Simulation summary

TiGe2O6 (space group C2), neutral O vacancy (V_O) by HSE06 → M_tot(with vacancy) − M_tot(pristine) 0.00 μ_B
HgZnGa3As3Se2 (space group Cm) by r2SCAN+rVV10 → calculated density 6.04 g/cm3, decomposition energy ΔE_d (compound minus competing phases) 26 meV per atom, cohesive energy E_c 3.08 eV per atom
Zr3O3N2 (space group Cmcm), temperature: 1200 by PET-MAD → thermal expansion anisotropy (α_max − α_min along the cell axes) from 300 K to 1200 K in MD with a universal potential 4.5 ×10⁻⁶ K⁻¹
cesium nickel platinum arsenide (Cs4NiPtAs4) (space group Amm2) by HSE06 → theoretical min. direct gap 1.71 eV, theoretical E_g (with SOC) 1.46 eV
YUO4 (space group I41/amd) by r2SCAN → elastic shear modulus 68 GPa, Young modulus 184 GPa
copper niobium selenide (CuNbSe2) (space group P6_3mc) by r2SCAN+rVV10 → enthalpy of formation -0.62 eV per atom
cesium barium hydride (CsBaH3) (space group Pnma) by r2SCAN → enthalpy of formation -0.41 eV per atom
Cs-Cu-Bi compound Cs2CuBi (space group Cmcm) by HSE06 → theoretical min. direct gap 1.34 eV, theoretical E_g (with SOC) 1.15 eV
Y-Ni-Ir compound Y3Ni3Ir (space group R-3) by r2SCAN → enthalpy of formation -0.39 eV per atom
In2GeTe (space group P-4m2) by PBEsol → magnetization M 0.00 μB/atom
cesium barium strontium hydride (Cs2BaSrH6) (space group P2_1/c) by an estimate of Ce³⁺'s light (r2SCAN+U ΔSCF and a learned potential's force constants, scaled to measurement) → estimated Ce³⁺ 5d→4f emission energy 2.01 eV
potassium silver selenide (KAgSe) (space group P6_3/mmc) by the RPA on two polymorphs (on r2SCAN's orbitals) → RPA total-energy difference with respect to the other phase (positive if this one is higher) -16 meV per atom